First-principles data

Task: estimate the r²SCAN result for MnFe4IrSi2 [P-4m2].
Answer: interband part of Im ε(ω) at a photon energy of 0.5 eV 51, interband part of Im ε(ω) at a photon energy of 0.75 eV 31, interband part of Im ε(ω) at a photon energy of 1 eV 23, interband part of Im ε(ω) at a photon energy of 1.25 eV 24, interband part of Im ε(ω) at a photon energy of 1.5 eV 24 and interband part of Im ε(ω) at a photon energy of 2 eV 21